Calculated properties

compound & symmetry & system & functional & result \\
\hline
rhombohedral As2TeSe2 & R3m & - & r2SCAN+rVV10 & formation energy -0.07 eV/atom \\
cubic mercury ferrite & Fd-3m & - & r2SCAN+U & free path beyond which half of the heat is carried at 300 K by the Boltzmann equation in r2SCAN+U 7.3 nm; share of the heat-carrying phonons' scattering that is by four-phonon collisions at 300 K by the Boltzmann equation in r2SCAN+U 8.8 % \\
monoclinic Mg2Ni2Ga & C2/c & - & r2SCAN, from the Fermi surface & mean plasma frequency 3.93 eV \\
orthorhombic Ti3Zn2Ga & Cmmm & - & DFT (r2SCAN) & formation energy -0.37 eV/atom \\
hP12-WB2 & P63/mmc & - & DFT (r2SCAN) & formation energy -0.33 eV/atom \\
Zn2Fe3GaO8 & R-3m & - & r2SCAN+U & volume 10.7 Å³/atom \\
tetragonal MgCd2ZnTe4 & I-42m & - & hybrid DFT (HSE06) & calculated band gap 2.06 eV \\
rhombohedral Cu11Mn13O32 & R3 & temperature: 300, grain: 50 & Boltzmann equation in r2SCAN+U & mean width of the phonons, as a share of their frequency, at 300 K by the Boltzmann equation in r2SCAN+U 2.87 %; share of the lattice thermal conductivity that is tunnelling between modes at 300 K by the Boltzmann equation in r2SCAN+U 27.19 % \\